Simulation summary

an As vacancy with added H near the interface of Al2O3 on cation-terminated In0.5Ga0.5As(001), 7.9 Å into the In0.5Ga0.5As from interface 1, the upper cation-terminated (001) face of In0.5Ga0.5As against Al2O3 by HSE06 (remark: one site in one model; not checked against measurements) -> binding energy of H relative to an interstitial H 7.3 Å into the In0.5Ga0.5As, EF at the VBM of In0.5Ga0.5As (positive = bound) 0.71 eV, ΔEb (positive if bound) with respect to H_i 7.3 Å deep in the In0.5Ga0.5As, EF at midgap(In0.5Ga0.5As) 0.98 eV, binding energy (bound if positive) versus interstitial H at a depth of 7.3 Å in In0.5Ga0.5As, Fermi energy at the CBM of In0.5Ga0.5As 1.50 eV